DFT results

- Sc4Fe3CoRh4 in P2/m: PET-OMat-S (machine-learned potential) transverse sound velocity vt of the polycrystalline aggregate 2.779 km/s, ΘD (elastic) 370.7 K
- BaSr3S4 in No. 221: PET-MAD-S 1.6 (machine-learned potential) transverse sound velocity vt of the polycrystalline aggregate 2.962 km/s, ΘD (elastic) 317.4 K